formula & symmetry & case & lab value & method & remark & result \\
\hline
NaLi2InF6 & R3 & Zn replacing Li (Zn_{Li}) (site 1 of 2), 1 in 8 & - & PBEsol+D3(BJ) & - & computed widest gap near the Fermi level 4.345 eV; computed gap between filled and empty levels 0.000 eV \\
Rh12TiAl3 & Fmm2 & - & - & r2SCAN meta-GGA & - & density of states within about 0.4 eV of the Fermi level 0.905 states/eV per atom; energy of mixing from Rh3Al and Rh3Ti in the Pmmn structure 4.119 meV/atom \\
Pd8Sn & I4/mmm & - & - & PBEsol+DMFT & - & largest lasting moment of a d shell in the paramagnet 0.065 μB; largest instantaneous moment of a d shell 0.680 μB; mass enhancement of the quasiparticles 1.127 \\
ordered Ga1.5Al0.5NP & Amm2 & neutral P-on-Al antisite (P_{Al}), 32-atom cell, from the pure elements & - & r2SCAN meta-GGA & - & defect formation energy 2.8 eV \\
TaMo2Se6 & Cm & two-dimensional structure, 1 layer & - & rVV10 & - & energy of formation -0.5 eV/atom \\
h-tungstia & P6/mmm & Mn replacing W (Mn_{W}), 1 in 6 & - & DSH & doubtful: the k-mesh, or the interpolation on it, may be too coarse & computed gap between filled and empty levels 0.456 eV \\
Nb4W3 & Fmmm & - & - & r2SCAN meta-GGA & - & volume 17 Å³/atom \\
ordered FrBr0.4I0.6 (1 1 0) surface & C2/m & 5.1 Å film & - & HSE12 & - & computed band gap 4.5 eV \\
ordered Pb2SnSe0.5Te2.5 & P3m1 & In replacing Sn (In_{Sn}) (next to 3 Se and 3 Te), 1 in 6 & - & SOGGA & doubtful: the moment doesn't fit the electron count, so bands are partly filled on this k-mesh & net spin moment of the cell 0.777 μB; largest spin moment on one atom 0.128 μB \\
β-gallium monoselenide & - & - & band gap 2.04 eV (hexagonal) & r2SCAN+D3(BJ)-ATM & - & computed widest gap near the Fermi level 1.508 eV; computed gap between filled and empty levels 1.508 eV \\
TaIr4Al5 & P4/mmm & (110) surface, 8.3 Å film & - & HSE06 hybrid DFT & - & computed band gap 0.0 eV \\
Ru5Pt3Al8 & Pm-3m & - & - & DFT (PBEsol) & - & shear modulus (Hill average) 122.5 GPa; Young's modulus (Hill average) 310.0 GPa; elastic constant C11 376.6 GPa; elastic constant C12 142.2 GPa; elastic constant C44 126.1 GPa; energy of mixing from RuAl and PtAl in the Pm-3m structure -129.6 meV/atom \\
La2BiSbTe2 & P-4m2 & Mn replacing Bi (Mn_{Bi}), 1 in 4 & - & DFT (PBEsol) & doubtful & substitution energy 2.2 eV \\
V5Mo7 (1 0 0) surface & C2/m & 6.5 Å film & - & HSE12s & doubtful: it includes the strain energy of another functional's geometry & surface energy 3.4 J/m2 \\
MgZnO2 & Pna21 & (100) surface, 14.1 Å film & - & rigid-ion Morse (force field) & - & surface energy 1.2 J/m2 \\
In3Al3P4Sb2 & P1 & neutral In-on-Sb antisite (In_{Sb}) (next to 1 Al and 3 In), 24-atom cell, from the pure elements & - & rev-vdW-DF2 & doubtful: it includes the strain energy of another functional's geometry & defect formation energy 1.4 eV \\